DFT results

Ni3Pt [I4/mmm]
functional: r2SCAN meta-GGA
computed E_gap: 0.00 eV

Hf6Ge2N [P-31m]
functional: r²SCAN+rVV10
computed E_gap: 0.00 eV

TaZn3 [P-6m2]
functional: AM05
computed E_gap: 0.00 eV

Zr4Co4NiPd [Pmmm], (1+1) SL
functional: r2SCAN meta-GGA
computed E_gap: 0.00 eV

AuZn3 [I4/mmm]
functional: BEEF-vdW
computed E_gap: 0.00 eV
measured: AuZn3 (primitive cubic, Pm-3n): band gap = 0 eV (a metal, no gap)

Sc3BiS2 [Immm]
functional: DFT (PBEsol)
computed E_gap: 0.00 eV

CaTlSCl, 2D sheet, 2L, parallel, top-layer Tl over bottom-layer Ca
functional: HSE12s
computed E_gap: 1.44 eV

GaSe, 2D sheet, double layer, interlayer rotation 180°, Se over a subsurface Se site
functional: DFT-LDA
computed E_gap: 1.36 eV

TmPtSb [F-43m]
functional: DFT (PBEsol)
computed E_gap: 0.00 eV

LiBC [P63/mmc]
functional: DFT-LDA
computed E_gap: 0.78 eV

Na2SrSeS [P3m1], (3+3) SL
functional: HSE06 hybrid DFT
computed E_gap: 3.41 eV

ZnInAsSe [R3m]
functional: HSE06 hybrid DFT
computed E_gap: 0.99 eV